Computed values

We ran r²SCAN on hexagonal CsYO₂ in P6₃/mmc and found that its E_form is -2.88 eV atom⁻¹.

We ran r²SCAN on Hf2PdH2 in I4/mmm and found that its average volume per atom is 12.5 Å^3/atom.